Computed values

OFR2 gives dizirconium silicide (space group No. 140) a mean density of states in a window of roughly ±0.2 eV centred on EF of 0.483 states/eV per atom.
r²SCAN gives Hf₃B₂N (space group No. 164) (uniaxially strained by +2.4% along [0001], zero transverse strain) a mean density of states in a window of roughly ±0.2 eV centred on EF of 0.303 states/eV per atom, an elastic strain energy of 8.345 meV/atom and a uniaxial stress (tension positive) of 8.064 GPa.
vdW-DF3-opt1 gives SnSi2 (space group P6422) (remark: doubtful) a mean density of states in a window of roughly ±0.2 eV centred on EF of 0.547 states/eV per atom.
HSE06 gives PbSnZn2S4 (space group R3m) a mean density of states in a window of roughly ±0.2 eV centred on EF of 0.022 states/eV per atom.
HSE06 gives LaPdAs (space group P-6m2) a mean density of states in a window of roughly ±0.2 eV centred on EF of 0.206 states/eV per atom and a mean Fermi speed of 3.704 10⁵ m/s.
PBEsol predicts that TiTaCo5Pt (space group Pmm2) has a mean density of states in a window of roughly ±0.2 eV centred on EF of 0.937 states/eV per atom, an arithmetic mean of the Voigt and Reuss shear moduli of 147.9 GPa, an isotropic Young's modulus in the Voigt–Reuss–Hill (VRH) scheme of 373.3 GPa, a polycrystalline Poisson's ratio ν (Hill average) of 0.262, a longitudinal wave velocity of the polycrystalline aggregate of 6.056 km/s and a transverse sound velocity vt of the polycrystalline aggregate of 3.437 km/s.
rev-vdW-DF2 gives the cobalt sulfide Co₂S (space group No. 63) a mean density of states in a window of roughly ±0.2 eV centred on EF of 1.034 states/eV per atom.
PBEsol predicts that Nb₇Sn intermetallic (space group No. 139) (under biaxial strain of +2.4% in the (110) plane, other dimensions fixed) has a mean density of states in a window of roughly ±0.2 eV centred on EF of 1.230 states/eV per atom, an elastic strain energy of 23.20 meV/atom and an average in-plane normal stress (+ tensile, − compressive) of 8.103 GPa.